Calculated properties

Compound, Symmetry, Theory, Lowest optical phonon at the zone centre (negative if imaginary) [cm⁻¹]
trigonal GeSSn2Te2, P3m1, MACE-MPA-0 (machine-learned potential), 47.54